Calculated properties

Formula	Symmetry	System	Method	Remark	Result
wurtzite gallium mononitride	P63mc, hexagonal	gallium-site vacancy (V(Ga)), N↑ − N↓ equivalent to 1 μB at q = -2 and 0 μB at q = -3	DD-r²SCAN	from an extrapolated curve; such barriers missed their lab check, and real ones can be far lower	classical hole capture barrier at charge -3 from the configuration coordinate diagram 1.95 eV
aqueous dissociation ([Fe(NH3)(H2O)5]^2+ = [Fe(NH3)(OH)(H2O)3]^+ + H2O + H^+)	-	-	ωB97M-V/SMD//B3LYP-D4 with 12 explicit outer waters	this method missed its lab check; the method's mean absolute error on like measurements is 1.6 log units	acid ionization constant (pK_a) at 25 °C 8.5; standard Gibbs free energy of reaction at 25 °C 48.7 kJ mol⁻¹
free-standing (100) film of 6 cation layers cut from body-centred tetragonal (P42/mnm) AlN	-	clean slab, indexed to a 5.3 × 5.3 × 3.1 Å bulk cell	one-shot HSE06 on r²SCAN+rVV10 orbitals and geometries	not checked against measurements	surface formation energy (mean of both faces) 1.7 J m⁻²; energy above the bulk wurtzite phase (P63mc) 350.3 meV per cation; energy of the crystal that it was cut from relative to the bulk wurtzite (P63mc) phase 66.6 meV per cation
reaction cyclo[CH2CH2CH2CH2CH]* → cyclo[CH2CH2CH2CHCH]* + H* on Si-terminated C49-TiSi2(021) (axes a < c < b)	-	-	r²SCAN+rVV10//rev-vdW-DF2	the same calculation in rev-vdW-DF2 missed its lab check; the barrier may be too low, as DFT didn't follow the whole path	transition-state energy relative to the adsorbed reactant 1.56 eV
tetragonal zirconium(IV) oxide	-	palladium interstitial (Pd(i))	r²SCAN with HSE06 band edges	a further charge may be stable; a lower state may be missing	maximum stable charge state 4 e; minimum stable charge q_min 0.00 e
InGaZnO4 in the amorphous phase	-	In atom (with a share of the trapped electrons; neighbours O at 2.09, 2.13, 2.18 and 2.42 Å; nearest metal Zn at 2.67 Å; 1.81 Å from the defect) at an O vacancy (charge 0; the missing O was bonded to 2 In, 1 Ga and 1 Zn; nearest metals In at 1.8 Å, Zn at 1.9 Å, Ga at 2.2 Å, In at 2.7 Å and Zn at 3.2 Å)	HSE06 ΔSCF on r²SCAN geometries	not checked against measurements; a learned potential made the glass	In 3d core-level shift (CLS) from the mean In binding energy in the pristine film -1.02 eV
orthorhombic nickel monosilicide	Pnma, orthorhombic	Si-rich by 0.2 at.%	PBEsol + transition-state theory with r²SCAN vibrations	the same calculation in r2SCAN missed its lab check on diffusion in compounds; a lower path may exist	diffusion activation energy Q of Ni along [010] for net transport, not tracer diffusion, at 300 °C 2.05 eV; log10 D_Ni (cm²/s) at 100 °C, ∥ b, net transport, not tracer -31.1; log10 D_Ni (cm²/s) at 300 °C, ∥ b, net transport, not tracer -21.4; log10 D_Ni (cm²/s) at 400 °C, ∥ b, net transport, not tracer -18.8
loss of one H atom from adsorbed CH3OH to the Mo(110) surface, leaving CH3O* and H*	-	-	rev-vdW-DF2	not checked against measurements	reaction energy for separately adsorbed reactants and products -1.57 eV
ZrO2:Al (monoclinic P21/c, Al = 6.25% of cations, compensating V_O = 1.56% of O sites, adjacent cation planes ⊥ polar-phase b filled sequentially with Al)	-	fully relaxed Zr30Al2O63 supercell	r²SCAN	not checked against measurements	ε_∞ (mean) 4.72
polar orthorhombic (Pca21) HfO2 with Ce on 6.25% of the cation sites	-	(111) film at +3% biaxial strain, one quasi-random Hf30Ce2O64 cell	GGA-PBEsol	not checked against measurements	⟨ε^S⟩, static relative permittivity 28.8; static relative permittivity ε_r along the film normal at constant strain 26.2; ε_∞ (mean) 5.29; ε_aa(0) at fixed strain, a being the long axis 23.0; static dielectric constant along b at fixed strain 31.8; ε_33^S (static, polar axis c) 31.7
the gas-phase reaction GeMe3Br → GeMe2Br + Me	-	-	ωB97M(2)//PBE0-D3(BJ)	-	DH_298 (bond dissociation enthalpy) 340.3 kJ mol⁻¹
hydroxylated α-Al2O3(0001), with 15.3 bridging OH per nm²	-	F atom (bonded to Sn; one of 2 alike) of intact adsorbed SnF4, coverage 0.73 per nm²	r²SCAN ΔSCF on r²SCAN+rVV10 geometries	its lab check passed, but had no case like this; at best metastable, as a reacted form is lower; a bond of the surface opens	F 1s core-level binding energy (CLBE, from the surface's pre-adsorption vacuum level, aligned to one measured peak) 688.18 eV